Computed values

Q: What does DFT-PBEsol give for LaBaSi₄ [No. 10]?
A: The average La-site bond length (18 nearest neighbors) is 3.573 Å.